DFT results

Compound, Symmetry, System, experiment, Functional, Remark, Result
AlGaIn₂O₆, P-6m2, "neutral vacant O site (next to 3 Ga), 30-atom cell, from the pure elements", -, PBE, doubtful: it includes the strain energy of another functional's geometry, formation energy 3.9 eV
cubic silicon diphosphide, -, "substitutional C on the P site, 1 in 16", -, PET-OMat-S (machine-learned potential), -, substitution energy 1.9 eV
Nb₃S₄, P6₃/m, "(0001) facet, 8.4 Å film", -, LDA, -, work function 4.6 eV
α-ThSi2-type lanthanum disilicide, -, -, a = 4.31 Å, PBE, -, lattice constant a 4.337 Å; lattice constant c 13.87 Å